formula	symmetry	method	remark	result	measured
Ti2Cl5	Cm	r²SCAN+U+rVV10	the magnetic order is undecided	net moment 0.43 μB per atom	-
TlTi2SbO6	R3	r²SCAN+rVV10	-	bulk modulus 39 GPa	-
Co2PdPt2	I4mm	r2SCAN meta-GGA	-	volume 13.7 Å³ per atom	-
CsAl2F6	R-3m	r2SCAN meta-GGA	-	volume 15.2 Å³ per atom	-
VF4 (vanadium tetrafluoride)	Fdd2	r²SCAN+U+rVV10	-	density 3.52 g/cm³; energy above competing phases 13 meV/atom	VF4 (hexagonal): density 3150 kg/m³, or 3.15 g/cm³
SrNiGe	Pnma	r2SCAN meta-GGA	-	theoretical band gap 0.00 eV	-
LiMn8Ge3	Imm2	r2SCAN meta-GGA	-	density 6.64 g/cm³; cohesive energy 3.41 eV/atom; states at Fermi level 0.409 per eV per atom	-
PCl9	P-421m	r²SCAN+D4	-	volume 28.9 Å³ per atom	-